Calculated properties

HSE gives the BaHf2O5(010) surface [C2/m] (outermost layer BaHf2O5, subsurface BaHf2O5, from the bulk band edges) an electron affinity of 0.69 eV.

r²SCAN predicts that the Ba3CdO9Ta2(01-12) surface [P-3m1] (outermost layer a half-occupied layer of O, subsurface BaTa, from the bulk band edges) has an electron affinity of 1.68 eV.

HSE predicts that the AgAuS4Y2(0001) surface [P-6m2] (outermost layer a half-occupied layer of Ag, subsurface S, from the bulk band edges) has an electron affinity of 2.81 eV.

HSE predicts that the hexagonal NdO4P(21-30) surface (outermost layer O (out of NdPO6), subsurface O, NdP (out of Nd2P2O2), O, 3 O (out of NdPO6), O, O, Nd2P2O (out of Nd2P2O2) and O, from the bulk band edges) (remark: 4f levels left out) has an electron affinity of 1.61 eV.

HSE gives the ordered CdSiAs0.5P1.5(11-1) surface [C2] (outermost layer As, subsurface CdSi, from the bulk band edges) an electron affinity of 3.76 eV.

HSE gives the O7Si2SrTi(010) surface [Cmcm] (outermost layer Sr, subsurface 4 O, from the bulk band edges) an electron affinity of 1.09 eV.

r²SCAN+U predicts that the Fe2GeO5(010) surface [P-1] (outermost layer Fe2O4, subsurface FeGe2O4, from the bulk band edges) has an electron affinity of 4.44 eV.

r²SCAN gives the (100) surface of NiSi64 [P-43m] (ending in NiSi8 over 8 Si, from the bulk band edges) an electron affinity of 4.38 eV.

HSE predicts that the PtSnTe(210) surface [P2_13] (outermost layer Te, subsurface Pt, from the bulk band edges) has an electron affinity of 4.72 eV.

r²SCAN predicts that the (001) surface of LaBO3 [Pnma] (ending in O over La, from the bulk band edges) has an electron affinity of 0.14 eV.

HSE gives the Ca2CrHfO6(001) surface [P2_1/c] (outermost layer O, subsurface 2 Ca, from the bulk band edges) an electron affinity of 2.73 eV.

HSE predicts that the BaIn2P2(0001) surface [P6_3/mmc] (outermost layer In, subsurface P, from the bulk band edges) has an electron affinity of 3.71 eV.

HSE predicts that the (111) surface of Ag7PS6 [P213] (ending in 3 S over 6 Ag, 3 Ag, 3 Ag (out of Ag3S) and 4 S, from the bulk band edges) has an electron affinity of 3.98 eV.

HSE gives the Br3CaRb(100) surface [Pnma] (outermost layer 2 Br, subsurface Rb, from the bulk band edges) an electron affinity of 2.17 eV.

r²SCAN predicts that the (110) surface of Ag2SbBS4 [Pmn21] (ending in Sb over S, from the bulk band edges) has an electron affinity of 3.91 eV.

HSE gives the (100) surface of BaLa2S4 [Pnma] (ending in Ba over S, from the bulk band edges) an electron affinity of 2.06 eV.

r²SCAN+U gives the (110) surface of MnSc2O4 [Fd-3m] (ending in half a plane of O over half a plane of Sc, half a plane of O and MnScO2, from the bulk band edges) an electron affinity of 2.25 eV.

HSE gives the ordered MgTe0.25Se0.5S0.25(100) surface [P-4m2] (outermost layer Mg2Se2, subsurface Mg2TeS, from the bulk band edges) an electron affinity of 3.14 eV.

r²SCAN predicts that the Ba2BiNdO6(100) surface [C2/m] (outermost layer O, subsurface 2 Ba, from the bulk band edges) (remark: 4f levels left out) has an electron affinity of 1.92 eV.

r²SCAN+rVV10 gives the (11-20) surface of CdAlSbSe [R3m] (ending in CdAlSbSe over CdAlSbSe, from the bulk band edges) an electron affinity of 4.33 eV.

HSE predicts that the ErLaS3(10-3) surface [P2_1/m] (outermost layer S, subsurface Er, ErS, LaS and S, from the bulk band edges) (remark: 4f levels left out) has an electron affinity of 4.37 eV.

HSE predicts that the Ba5Nb2O11(110) surface [C2/c] (outermost layer a half-occupied layer of Ba4O2, subsurface O, from the bulk band edges) has an electron affinity of 0.31 eV.

r²SCAN+rVV10 predicts that the AlPSe4(001) surface [P-42c] (outermost layer 2 Se, subsurface AlP, from the bulk band edges) has an electron affinity of 4.08 eV.

HSE gives the delafossite CuO2Rh(01-12) surface [R-3m] (outermost layer O, subsurface CuRh, from the bulk band edges) an electron affinity of 3.36 eV.